Simulation summary

We ran r²SCAN on AgPd₄Mn (Pmmm) and found that its electron occupation of the 3d subshell per manganese atom is 5.4, its occupied Mn 3d band center relative to the Fermi level is -3.19 eV, its electron occupation of the 4d subshell per palladium atom is 9.4, its occupied Pd 4d band center relative to the Fermi level is -2.36 eV, its electron occupation of the 4d subshell per silver atom is 9.8 and its occupied Ag 4d band center relative to the Fermi level is -4.31 eV.
When MoGa₂CaO₆ (C2/c) is calculated with r2SCAN+U, the m_e*[001] is 2.1 m₀.
We ran r²SCAN on Zn₂Au₃Sc (P-3m1) and found that its avg. Bader charge (Sc) is 1.68 e, its avg. Bader charge (Au) is -0.89 e and its avg. Bader charge (Zn) is 0.50 e.
When Li₄GeRuO₆ (C2) is calculated with r2SCAN shifted to the HSE06 gap, the refractive index at 589 nm in a direction 5° from the a axis is 2.01, the refractive index for 589 nm light polarised parallel to the b-axis is 2.08 and the index of refraction at 589 nm almost perpendicular to the ab-plane is 2.02.